DFT results

MgCu5Ga2 (space group P4/mmm) / DFT (r2SCAN) / lightness (L*) 70 / a* 3 / CIELAB b* -13 / C* 13
ordered Hf3In0.5Al0.5 (space group P4/mmm) / DFT (r2SCAN) / ε′(633 nm) -4.3 / imaginary part of the dielectric function at 633 nm 29
RbNiPuSe3 (space group P21/m) / hybrid DFT (HSE06) / theoretical band gap 0.0 eV
RuCuZn3 (space group Cmcm) / DFT (r2SCAN) / D(EF) 0.37 per eV per atom